| Formula | Symmetry | Theory | Computed smallest direct gap [eV] | Computed Eg (with SOC) [eV] |
|---|---|---|---|---|
| Cu2CoSnSe4 | No. 82 | DFT-HSE06 | 1.15 | 1.06 |